Simulation summary

Formula & Symmetry & Case & Method & Remark & Result \\
\hline
tetragonal cobalt nickel silicide CoNiSi4 & P4/mmm & - & RPBE & doubtful & N(E) within ~0.4 eV of EF 0.232 states/eV per atom \\
rhombohedral zirconium tantalum silicide ZrTaSi2 & R-3m & neutral silicon-site vacancy, 28-atom simulation cell & r2SCAN & - & N(E) within ~0.4 eV of EF 0.415 states/eV per atom \\
trigonal intermetallic Co4Cu3Al7 & P3m1 & cadmium substituting for copper (next to 3 Al and 9 Cu), Cd doping level: 11.1% & r2SCAN & - & N(E) within ~0.4 eV of EF 0.434 states/eV per atom; spin polarization near the Fermi level -28.69 %; net spin magnetization integrated over the cell 12.92 Bohr magnetons; largest local spin magnetic moment μ_spin 1.842 Bohr magnetons \\
D023 Pd3Tl & - & neutral thallium-on-palladium antisite (site 3 of 3), 32-atom simulation cell & r2SCAN & - & N(E) within ~0.4 eV of EF 0.340 states/eV per atom \\